HSE06+D3 run on tetragonal spinel Mn₃O₄ (remark: D3 may have made this false; the highest of several in any direction) finished: LO(Γ) frequency = 732 cm⁻¹
PBE0 run on SnZrS₃ (Pnma) (remark: the highest of several in any direction) finished: LO(Γ) frequency = 344 cm⁻¹
r2SCAN+rVV10 run on Li2GeO3 (Cmc21) (remark: the highest of several in any direction) finished: LO(Γ) frequency = 908 cm⁻¹
PBE0 run on schafarzikite (FeSb₂O₄) (remark: the highest of several in any direction) finished: LO(Γ) frequency = 731 cm⁻¹
r2SCAN0 run on beta-Cs₂SO₄ (remark: the highest of several in any direction) finished: LO(Γ) frequency = 1207 cm⁻¹
HSE06 run on wolframite-type WMgO₄ (remark: the highest of several in any direction) finished: LO(Γ) frequency = 945 cm⁻¹
r2SCAN+rVV10 run on delafossite CuGaO2 (R-3m) (remark: the highest of several in any direction) finished: LO(Γ) frequency = 764 cm⁻¹
r2SCAN+D3 run on scheelite-type BaWO4 (I41/a) (remark: the highest of several in any direction) finished: LO(Γ) frequency = 904 cm⁻¹
HSEsol run on InTe (Fm-3m) (remark: the same as its TO mode, since it is a metal in this method) finished: LO(Γ) frequency = 85.9 cm⁻¹
PBE+D3 run on CdCl₂ (R3̄m) (remark: the highest of several in any direction) finished: LO(Γ) frequency = 228 cm⁻¹
r2SCAN0 run on hexagonal GaN (remark: the highest of several in any direction) finished: LO(Γ) frequency = 778 cm⁻¹ [experimental value: zone-centre LO phonon = 744 cm⁻¹ (wurtzite, A1 (E parallel to c))]
LDA run on K3GdF6 (P21/c) (remark: the highest of several in any direction) finished: LO(Γ) frequency = 457 cm⁻¹